Calculated properties

Formula, Space group, Functional, Result
TaMnGe4, C2/m, PET-OMat-S (machine-learned potential), VRH shear modulus G 85.29 GPa; VRH Young's modulus 199.3 GPa
TaW2N3, "P-62m, No. 189", PET-OMat-S (machine-learned potential), VRH shear modulus G 161.9 GPa; VRH Young's modulus 421.4 GPa; stiffness matrix element C11 612.7 GPa; stiffness matrix element C12 207.2 GPa; stiffness matrix element C13 241.6 GPa; stiffness matrix element C33 570.3 GPa
Ti7CN6, "R-3m, No. 166", MACE-MPA-0 (machine-learned potential), VRH shear modulus G 176.0 GPa; VRH Young's modulus 429.7 GPa; stiffness matrix element C11 479.5 GPa; stiffness matrix element C12 131.1 GPa; stiffness matrix element C13 157.2 GPa; stiffness matrix element C33 457.6 GPa
SnSi4C5, "P3m1, No. 156", PBE, VRH shear modulus G 150.1 GPa; VRH Young's modulus 355.6 GPa; stiffness matrix element C11 411.1 GPa; stiffness matrix element C12 88.68 GPa